DFT results

Formula, Symmetry, expt., Method, Result
SrAl2ZrO6, Imm2, -, SevenNet-0 (machine-learned potential), volume per atom 10.6 Å³ per atom
ZnCl2, Pnnm, ZnCl2 (phase not stated): density = 2.98 g/cm³, DFT (PBEsol), calculated density 3.717 g cm⁻³; average nearest-neighbor distance 2.389 Å; lattice parameter a 5.694 Å; b lattice parameter 6.067 Å; lattice parameter c 3.525 Å; avg. NN distance at the Zn site (6 neighbors) 2.455 Å